DFT results

Within HSE06, an added S atom (bonded to 1 Si at 1.99 Å; 1.6 Å into the amorphous SiO2 from the Si0.75Ge0.25/SiO2 interface at the channel's lower face) at a Si dangling bond (backed by two Ge and one O) with added S (charge 0; spin moment 1 μB; 0.8 Å into the amorphous SiO2 from the Si0.75Ge0.25/SiO2 interface at the channel's lower face) in a stack of HfO2/SiO2 on (001) Si0.75Ge0.25 coherently strained to silicon (remark: one small model of the interface; the alloy is an ordered stand-in) is found to have a ground-state IAO charge of S of -0.56 e.
Within HSE06, an added S atom (bonded to 1 O at 1.64 Å and 2 Al at 2.35 to 2.45 Å; 5.6 Å into the amorphous Al2O3 from the interface) at an O vacancy with added S (charge +2; 5.6 Å into the amorphous Al2O3 from the interface) in a stack of amorphous Al2O3 on an amorphous InGaZnO4 substrate (remark: one small model of the interface; includes a wider rearrangement of the stack) is found to have a ground-state IAO charge of S of 0.23 e.